amorphous Al58Si25Ti11La6 oxide
functional: r2SCAN+rVV10
remark: a learned potential made the glass; this method failed its lab check; its conductivities tend to be low
Allen–Feldman thermal conductivity κAF at T = 600 K: 1.34 W m-1 K-1

amorphous Si88Mg12 oxynitride with 59% N
functional: r2SCAN+rVV10
remark: a learned potential made the glass; this method failed its lab check; its conductivities tend to be low
Allen–Feldman thermal conductivity κAF at T = 100 K: 0.476 W m-1 K-1
Allen–Feldman thermal conductivity κAF at T = 150 K: 0.748 W m-1 K-1
Allen–Feldman thermal conductivity κAF at T = 200 K: 0.954 W m-1 K-1
Allen–Feldman thermal conductivity κAF at T = 250 K: 1.11 W m-1 K-1
Allen–Feldman thermal conductivity κAF at T = 400 K: 1.38 W m-1 K-1
Allen–Feldman thermal conductivity κAF at T = 500 K: 1.47 W m-1 K-1

amorphous BC:H (10 at.% B, 45 at.% C and 45 at.% H, mass density 2.194 g cm⁻³)
functional: r2SCAN+rVV10
remark: a learned potential made the glass; the glass is under strong stress; this method failed its lab check; its conductivities tend to be low
Allen–Feldman thermal conductivity κAF at T = 600 K: 1.95 W m-1 K-1

amorphous Sn–Si–W–O (21.8 at.% Sn, 8.1 at.% Si, 2.6 at.% W and 67.5 at.% O)
functional: r2SCAN+rVV10
remark: a learned potential made the glass; this method failed its lab check; its conductivities tend to be low
Allen–Feldman thermal conductivity κAF at T = 100 K: 0.363 W m-1 K-1
Allen–Feldman thermal conductivity κAF at T = 150 K: 0.473 W m-1 K-1
Allen–Feldman thermal conductivity κAF at T = 200 K: 0.547 W m-1 K-1
Allen–Feldman thermal conductivity κAF at T = 250 K: 0.597 W m-1 K-1
Allen–Feldman thermal conductivity κAF at T = 400 K: 0.679 W m-1 K-1
Allen–Feldman thermal conductivity κAF at T = 500 K: 0.706 W m-1 K-1